DFT results

According to optB88-vdW, Mo$_{2}$W$_{2}$P$_{5}$As$_{3}$ (space group #8) (under 1.5 GPa pressure) has a density of states within about 0.4 eV of the Fermi level of 0.220 states/eV per atom.
According to optB88-vdW, SnGa$_{2}$Pd$_{3}$Sr$_{3}$ (space group #8) has a density of states within about 0.4 eV of the Fermi level of 0.459 states/eV per atom.
At the vdW-DF-C09 level, TiHf$_{4}$Se$_{8}$Te$_{2}$ (space group #156) shows a density of states within about 0.4 eV of the Fermi level of 0.277 states/eV per atom.
At the r2SCAN level, InRhFeHf (space group #216) shows a density of states within about 0.4 eV of the Fermi level of 0.357 states/eV per atom.
At the r2SCAN level, Ti2CrCN2 (space group Fmm2) (at 4 GPa) shows a density of states within about 0.4 eV of the Fermi level of 0.269 states/eV per atom and a largest spin moment on one atom of 2.262 μB.
According to PBEsol, Tl$_{2}$AuAgTe$_{8}$ (space group #2) has a density of states within about 0.4 eV of the Fermi level of 0.524 states/eV per atom.
At the LDA level, δ-Ni$_{2}$Si (uniaxial [010] strain of +2%) shows a density of states within about 0.4 eV of the Fermi level of 0.418 states/eV per atom.
According to PBEsol, Sn$_{3}$La$_{6}$O$_{2}$ (space group #139) (under biaxial strain of +0.8% in the (001) plane) has a density of states within about 0.4 eV of the Fermi level of 0.580 states/eV per atom, an energy relative to the unstrained cell of 1.372 meV/atom and a mean in-plane stress, positive in tension of 0.967 GPa.
At the PBEsol level, Pb$_{4}$Mn (space group #69) (under biaxial strain of +2% in the (001) plane) (remark: not the ground state; doubtful: the average over energy may be far from the value at the Fermi level itself, and can even change the other way) shows a density of states within about 0.4 eV of the Fermi level of 0.673 states/eV per atom.
According to r2SCAN, Al$_{4}$PtNiCo$_{10}$ (space group #44) (uniaxial [100] strain of -3%) (remark: doubtful: the cells may be in different spin or electronic states, so their differences needn't come from the stated change) has a density of states within about 0.4 eV of the Fermi level of 0.899 states/eV per atom, a spin polarisation near the Fermi level of -67.20 % and a largest spin moment on one atom of 1.640 μB.
According to HSE06, Ni8As2P (space group C2/m) (-1.6% biaxial strain in the (001) plane) has a density of states within about 0.4 eV of the Fermi level of 0.313 states/eV per atom.
According to N12, Pt$_{8}$Sc$_{2}$P (space group #123) (under 1.5 GPa pressure) has a density of states within about 0.4 eV of the Fermi level of 0.387 states/eV per atom.
According to PBEsol, Ga$_{4}$InHgSe$_{8}$ (space group #111) (under biaxial strain of +0.5% in the (001) plane) has a density of states within about 0.4 eV of the Fermi level of 0.286 states/eV per atom.
At the LDA level, Cr$_{4}$V$_{3}$ (space group #148) shows a density of states within about 0.4 eV of the Fermi level of 0.880 states/eV per atom.
According to HISS, Co$_{4}$Fe$_{5}$Si$_{3}$ (space group #44) has a density of states within about 0.4 eV of the Fermi level of 0.140 states/eV per atom, a spin polarisation near the Fermi level of 55.07 % and a largest spin moment on one atom of 3.316 μB.
According to GFN1-xTB (tight binding), SnSi$_{6}$CGe$_{6}$ (space group #8) has a density of states within about 0.4 eV of the Fermi level of 0.098 states/eV per atom.
According to r2SCAN, tetragonal Ta$_{5}$Si$_{3}$ has a density of states within about 0.4 eV of the Fermi level of 0.480 states/eV per atom, a shear modulus (Hill average) of 124.8 GPa, a Young's modulus (Hill average) of 315.8 GPa, an elastic constant C11 of 436.0 GPa, an elastic constant C12 of 146.7 GPa and an elastic constant C13 of 123.2 GPa.
At the LDA level, Al$_{12}$MoNb$_{2}$ (space group #8) (uniaxial [010] strain of +1%) shows a density of states within about 0.4 eV of the Fermi level of 0.458 states/eV per atom.
At the HSE12 level, PtFeBaP$_{2}$ (space group #22) (uniaxial [110] strain of -1.5%) shows a density of states within about 0.4 eV of the Fermi level of 0.320 states/eV per atom and a largest spin moment on one atom of 3.134 μB.
According to rev-vdW-DF2, SnCu$_{2}$Te$_{3}$ (space group #11) (constrained to the Cu$_{2}$TiTe$_{3}$ lattice) has a density of states within about 0.4 eV of the Fermi level of 0.498 states/eV per atom.
At the r2SCAN level, ScZrP2 (space group Fd-3m) shows a density of states within about 0.4 eV of the Fermi level of 0.346 states/eV per atom and an energy relative to the R-3m order of -0.051 meV/atom.
At the PBEsol level, Nb$_{3}$TiSi$_{2}$Sn$_{2}$ (space group #187) shows a density of states within about 0.4 eV of the Fermi level of 0.520 states/eV per atom, a shear modulus (Hill average) of 55.20 GPa, a Young's modulus (Hill average) of 145.3 GPa, a highest zone-centre vibration of the computed cell of 428.9 cm⁻¹, an energy relative to the P3m1 order of 0.132 meV/atom and a Poisson's ratio (Hill average) of 0.317.
At the mBEEF level, NiCo$_{5}$Se$_{8}$ (space group #216) shows a density of states within about 0.4 eV of the Fermi level of 0.600 states/eV per atom.
At the PBEsol level, Y$_{6}$As$_{2}$Sb$_{3}$Bi (space group #12) ((001) in-plane biaxial strain of -1.5%, no out-of-plane cell relaxation) shows a density of states within about 0.4 eV of the Fermi level of 0.169 states/eV per atom, an energy relative to the unstrained cell of 6.528 meV/atom and a mean in-plane stress, positive in tension of -2.586 GPa.
At the PBEsol level, PdFe$_{3}$Ir$_{3}$ (space group #63) (under 9 GPa pressure) shows a density of states within about 0.4 eV of the Fermi level of 1.160 states/eV per atom and a largest spin moment on one atom of 2.398 μB.
According to r2SCAN+rVV10, Ga$_{4}$Ni$_{4}$Ru$_{3}$FeMn$_{4}$ (space group #215) (uniaxial [111] strain of +0.75%) has a density of states within about 0.4 eV of the Fermi level of 0.520 states/eV per atom, a spin polarisation near the Fermi level of 61.68 % and a largest spin moment on one atom of 3.438 μB.
According to PBEsol+SOC, W$_{17}$O$_{47}$ (space group #10) has a density of states within about 0.4 eV of the Fermi level of 0.214 states/eV per atom.
According to WC, Sn$_{2}$AgSe$_{3}$ (space group #15) has a density of states within about 0.4 eV of the Fermi level of 0.373 states/eV per atom.
At the r2SCAN+D3(BJ) level, W3ZrS6Te2 (space group Imm2) (+2% uniaxial strain along [001], other dimensions held) shows a density of states within about 0.4 eV of the Fermi level of 0.366 states/eV per atom, an energy relative to the unstrained cell of 4.407 meV/atom and a uniaxial stress, positive in tension of 3.385 GPa.
At the LDA level, Al$_{5}$NiCoTi$_{4}$ (space group #6) (under biaxial strain of -3% in the (010) plane) shows a density of states within about 0.4 eV of the Fermi level of 0.606 states/eV per atom.
According to MS-PBEl, Cr4Fe2AlGa (space group Pmmn) (-3% biaxial strain in the (010) plane, other dimensions held) has a density of states within about 0.4 eV of the Fermi level of 0.655 states/eV per atom.
At the SG4 level, Nb2WReS8 (space group Pmm2) (Pmm2 order with 57% unlike pairs) shows a density of states within about 0.4 eV of the Fermi level of 0.277 states/eV per atom.